Simulation summary

Calculations on tetragonal Cs2BeMn2Te4 (cesium beryllium manganese telluride) (P4_2/mcm) with hybrid DFT (HSE06) yield a calculated band gap of 2.7 eV.